Crystal  Symmetry  Case  Method  Remark  e²Qq/h (⁵⁵Mn) [MHz]
wurtzite GaN  P63mc  Mn on Ga's site next to P on N's site, charge +1, spin 3/2, about Cs symmetry, nucleus: Mn with 3 N at 1.88 to 1.89 Å and 1 P at 2.21 Å, part of the defect and with the most spin  PBEsol on HSE06 geometries  not checked against measurements  -75.0